| compound | case | functional | remark | peak value of the total electron ionisation cross-section Q_ion [Å²] |
|---|---|---|---|---|
| gaseous StBu | name: tert-butanethiyl radical | binary-encounter-Bethe (BEB) theory on G0W0 levels//ωB97X-D3(BJ) | this method missed its lab check | 15.6 |